Calculations on interstitial O near the a-Al₂O₃/a-InGaZnO₄ interface (0.8 Å into the amorphous InGaZnO4 from interface 1, bonded to 1 O at charge +2, bonded to 1 Al + 1 Ga + 1 Zn at charge -2) with HSE06 hybrid DFT (remark: one site in one model; this method missed its lab check) yield an E(+2/+1) − EV, with EV of amorphous InGaZnO₄ of 1.13 eV, a trap level (+2/+1) below EC of a-InGaZnO₄ of 1.49 eV, an E(+2/+1) − EV, with EV of amorphous Al₂O₃ of 0.73 eV and a trap level (+2/+1) below EC of a-Al₂O₃ of 4.70 eV.
Calculations on an O vacancy with an extra NH near the interface between amorphous InGaZnO₄ and its amorphous SiO₂ overlayer (structural model 2) (a-SiO₂ side of interface 1, d = 1.7 Å) with TASK (remark: one site in one model; one charge is only metastable; the passivant doesn't stay bonded at the defect; includes a wider rearrangement of the stack; the same calculation in HSE06 missed its lab check) yield an E(+4/+3) − EV, with EV of amorphous InGaZnO₄ of -1.27 eV and an E(+3/+2) − EV, with EV of amorphous InGaZnO₄ of -0.39 eV.
With HISS, we obtain for O vacancy near the amorphous HfO₂/amorphous InGaZnO₄ interface (a-InGaZnO₄ side of interface 1, d = 6.3 Å) (remark: one site in one model; a metastable level in HSE06; includes a wider rearrangement of the stack; the same calculation in HSE06 missed its lab check) an E(+1/0) − EV, with EV of amorphous InGaZnO₄ of 2.11 eV.